Formula & Space group & Case & Theory & Remark & Result \\
\hline
amorphous Ga-Zn oxide (Ga:Zn = 1:2) & - & O atom (bonded to 1 Ga and 2 Zn; 3.48 Å from the defect) at an O vacancy holding two H (charge 0; as two H on metals; the missing O was bonded to 4 Zn; nearest metals Zn at 1.6 Å, Zn at 1.8 Å, Zn at 2.3 Å, Zn at 2.6 Å and Zn at 3.4 Å) & LAK on r2SCAN geometries & such values missed their lab check; a learned potential made the glass & ¹⁷O quadrupole coupling C_Q (eQV_zz/h) 4.55 MHz \\
clean RuAl(110) slab & - & surface Ru atom (bonded to H, 6 Al and 4 Ru; level with the adsorbate-free surface's top heavy atom) beside intact adsorbed (2,4-dimethylpentadienyl)(ethylcyclopentadienyl)ruthenium, areal coverage of 1.00 per square nanometer & PBEsol ΔSCF on r2SCAN+rVV10 geometries & its lab check passed, but had no case like this; partly dissociated, with a bond stretched by over 18%; its calibration, in a metal, may not carry over & Ru 3d5/2 binding energy (referenced to the Fermi level, calibrated to one measured line) 278.50 eV \\
β-Ga2O3 & C2/m & Zr on Ga's site next to a vacancy of Ga, in its lowest form at each charge & r2SCAN & its two charges lie on unlike sites or axes; not checked against measurements & (0/-2) thermodynamic transition level above the valence band edge 1.01 eV; pressure coefficient of the (0/-2) charge transition level with respect to the valence band edge 15 meV/GPa; d[E_C − ε(0/-2)]/dP 30 meV/GPa \\
cubic Al2 Au1 & Fm-3m & free-standing [100] nanowire (d = 0.83 nm), 18 atoms per unit cell, composition Al12Au6, T = 300 K, transport along the wire axis & RPBE on rescaled r2SCAN geometries & not checked against measurements & ballistic conductance 3.58 G₀; conductance per unit cross-section in the ballistic limit 0.498 ×10¹⁵ S/m²; ratio of ballistic conductance per cross-sectional area to that of the bulk 0.685; bulk-normalized conductivity (CRTA, same τ as bulk) 0.346 \\
the aqueous oxidation of the Si-C bond of Si(OSiH3)(OH)2-CH3 (a cluster model of a low-k organosilicate) by H2SO5 & - & 3 further explicit waters, etchant at 1 mol/L, its parts already together, multistep oxidation & r2SCAN-D4/SMD//B3LYP-D4 & this method missed its lab check & maximum Gibbs energy rise from the reactants or any minimum to a later transition state at 25 °C 94.7 kJ mol⁻¹; log10 k (Eyring, per bond, k in s⁻¹, 25 °C, 1 M preassociated etchant) -3.8 \\
clean (110) face of TiO2 in the rutile structure & - & C atom (in CH3O; bonded to 3 H and O) of the adsorbed product of the step MeOH → OMe* + H* (MeOH dissociates at a bond to H), areal coverage of 0.87 per square nanometer & r2SCAN ΔSCF on r2SCAN+rVV10 geometries & not checked against measurements; the product may have lower forms & C 1s XPS chemical shift from C bound to 3 H and one O in gaseous methanol -0.58 eV; initial-state part of the C 1s shift (relative to C bonded to 3 H and O in gaseous MeOH) 1.31 eV; final-state (screening) part of the C 1s shift (relative to C bonded to 3 H and O in gaseous MeOH) -1.89 eV \\
m-HfO2 & - & substitutional Rh impurity at the Hf site, charge 0, spin 1/2, about C1 symmetry, nucleus: Hf with 7 O at 2.04 to 2.22 Å, 3.17 Å from the atom with the most spin & PBEsol on HSE06 geometries & - & net spin within the atom's Voronoi cell 0.002 electrons \\
a-In-Ga-O (cation ratio In:Ga = 1:2) & - & O atom (bonded to 1 In and 2 Ga; 2.37 Å from the defect) at interstitial H (charge -1; as a hydroxyl; nearest metals Ga at 2.4 Å, Ga at 2.4 Å, Ga at 2.5 Å, In at 2.6 Å and Ga at 3.1 Å) & LAK on r2SCAN geometries & such values missed their lab check; a learned potential made the glass; metals trap two of the electrons, and in HSE06 such forms are almost never as stable as charge +1; includes a lasting rearrangement of the glass & ¹⁷O quadrupole coupling C_Q (eQV_zz/h) 4.97 MHz \\